{"formula": "copper dialuminide", "sg": "I4/mcm", "case": "Ru_Cu defect", "xc": "r2SCAN meta-GGA", "remark": "not checked against measurements", "formation energy above that of the most favorable Ru site, at the Cu-rich extreme where the formation energy of a native defect falls to zero [eV]": 0.00, "formation energy above that of the most favorable Ru site, at the Al-rich extreme where the formation energy of a native defect falls to zero [eV]": 0.00, "formation energy above that of the most favorable Ru site, for chemical potentials at the middle of their allowed range [eV]": 0.00}
{"formula": "Al3Zr", "sg": "I4/mmm", "case": "Ru on Zr's site, D023 structure", "xc": "r2SCAN meta-GGA", "remark": "not checked against measurements", "formation energy above that of the most favorable Ru site, at the Al-rich extreme where the formation energy of a native defect falls to zero [eV]": 0.00, "formation energy above that of the most favorable Ru site, at the Zr-rich extreme where the formation energy of a native defect falls to zero [eV]": 2.02, "formation energy above that of the most favorable Ru site, for chemical potentials at the middle of their allowed range [eV]": 0.15}
{"formula": "cobalt disilicide", "sg": "Fm-3m", "case": "Ru_Si defect", "xc": "DFT (PBEsol)", "remark": "not checked against measurements", "formation energy above that of the most favorable Ru site, at the Co-rich extreme where the formation energy of a native defect falls to zero [eV]": 1.15, "formation energy above that of the most favorable Ru site, at the Si-rich extreme where the formation energy of a native defect falls to zero [eV]": 1.84, "formation energy above that of the most favorable Ru site, for chemical potentials at the middle of their allowed range [eV]": 1.36}
{"formula": "CuAl", "sg": "C2/m", "case": "Ru_Cu defect, Cu(4i) site with d_NN = 2.38 Å (to Al), cell angle β = 125°", "xc": "DFT (PBEsol)", "remark": "not checked against measurements", "formation energy above that of the most favorable Ru site, at the Cu-rich extreme where the formation energy of a native defect falls to zero [eV]": 0.07, "formation energy above that of the most favorable Ru site, at the Al-rich extreme where the formation energy of a native defect falls to zero [eV]": 0.07, "formation energy above that of the most favorable Ru site, for chemical potentials at the middle of their allowed range [eV]": 0.07}